First-principles data

PBEsol gives an isolated Co adatom on Ti(0001) under 1.5% biaxial compressive strain (remark: the program warned about an electronic state; functionals disagree on its spin) a distance to the nearest Ti atom (at its lowest site) of 2.26 Å, a height above the clean surface's outermost atom (at its lowest site) of 1.50 Å and a magnitude of its Hirshfeld spin moment (at its lowest site) of 0.01 μB. rev-vdW-DF2 predicts that a single boron adatom on bare TiN(111) ending in Ti has a distance to the nearest Ti atom (at its lowest site) of 2.14 Å, a height above the clean surface's outermost atom (at its lowest site) of 1.36 Å, a Bader charge (at its lowest site) of -1.21 e and a magnitude of its Hirshfeld spin moment (at its lowest site) of 0.04 μB.